Q: What does HISS give for the (N_{C}–O_{C}) defect complex in 4H-SiC [P63mc] (C(h)–C(h) pair, M = 1 μB (q = +2), M = 0 μB (q = +1), metastable at q = +1) (remark: the pair isn't bound at some charges; such values missed their lab check)?
A: The photoluminescence linewidth at 0 K for recombination of a conduction-band electron with the defect in charge state +2 is 0.32 eV and the emission bandwidth at 0 K for hole capture by a center of charge +1 is 0.59 eV.

Q: What does BEEF-vdW on rev-vdW-DF2 geometries give for an ordered monolayer of the sulfonic acid C6H6O3S (R-SO3H → RSO3* + ½ H2, R = phenyl) on bare Cu(100) (4.51 molecules per nm², 2 per cell) (remark: not checked against measurements)?
A: The average reaction energy per adsorbate (uncoated surface and gas as reference, negative = favourable) is -1.21 eV and the surface work function prior to functionalisation is 4.73 eV.

Q: What does PBEsol ΔSCF on r²SCAN+rVV10 geometries give for a Mo atom (bonded to 6 F, and to O of the surface) of intact adsorbed MoF6 on bare (001) surface of monoclinic HfO2 (surface coverage 0.95 nm⁻²) (remark: not checked against measurements; the surface is metastable, as it has a lower form; partly dissociated, with a bond stretched by over 18%; at best metastable, as a reacted form is lower; a bond of the surface opens; less sure, as electrons probably drifted into a level that the hole pulls down; less sure for a transition metal in a compound)?
A: The Mo 3d5/2 CLS relative to Mo coordinated to 6 F in an isolated MoF6 molecule is -3.36 eV.

Task: estimate the HSE06 hybrid DFT result for the (N_{O}–Ti_{In}) defect complex in c-In2O3 (charge +3, spin 1/2, on the In site with 6 O at a mean 2.19 Å, about C1 symmetry, nucleus: O with 1 N at 1.34 Å and 1 Ti at 1.98 Å, 1.34 Å from the atom with the most spin).
Answer: oxygen-17 hyperfine interaction tensor eigenvalue closest to zero 16.8 MHz, ¹⁷O HFC principal value Aii (second largest in magnitude) 22.5 MHz, ¹⁷O HFC principal value Aii (greatest in magnitude) -121 MHz and core-polarisation term of the isotropic ¹⁷O HFCC 39.7 MHz

Q: What does r2SCAN meta-GGA give for an O atom (bonded to 1 In, 1 Ga and 1 Zn; 3.65 Å from the defect) at an O vacancy (charge +2; the missing O was bonded to 2 In and 1 Ga; nearest metals In at 2.3 Å, In at 2.3 Å, Ga at 3.2 Å, Ga at 3.3 Å and Ga at 3.3 Å) in a-InGaZnO (In:Ga:Zn = 1:1:2) (remark: not checked against measurements; a learned potential made the glass; includes a lasting rearrangement of the glass; without the cell's charged background, about 0.2 eV higher per unit of positive charge; with the core hole its sign may differ)?
A: The initial-state O 1s core-level binding energy shift relative to the O average in the defect-free film is -0.17 eV and the initial-state oxygen 1s core-electron binding energy minus that of the same atom without the defect is -0.28 eV.

Task: estimate the PBEsol on HSE06 geometries result for Y on Zr's site in monoclinic ZrO2 [P21/c] (charge 0, spin 1/2, about C1 symmetry, nucleus: Zr with 7 O at 2.06 to 2.19 Å, 2.19 Å from the atom with the most spin) (remark: a lower, rearranged state exists; the isotropic part lacks core polarization).
Answer: Zr-91 spin-dipolar hyperfine constant A_dip (A∥ = A_iso + 2A_dip) 0.25 MHz

Task: estimate the ωB97X-D3(BJ) result for the reactant complex of the gas-phase reaction MoO2Br2 + Si(OH)3(Si(OH)3) → MoO2(Si(OH)3)Br + SiBr(OH)3 (singlet; second reactant: a molecular model of an oxygen vacancy, which is an Si-Si bond; surface modeled: silica).
Answer: distance between the Si and Br atoms that become bonded in the reaction 3.31 angstrom and silicon-bromine bond order from Mayer analysis for the bond that the reaction forms 0.05

Q: What does ωB97M-V/SMD//B3LYP-D4 with 12 explicit outer waters give for aqueous [Cu(NH3)(H2O)5]³⁺ (octahedral, triplet) (remark: a structure keeps a stray imaginary mode)?
A: The intrinsic atomic orbital charge summed over the explicit outer waters is 0.87 e.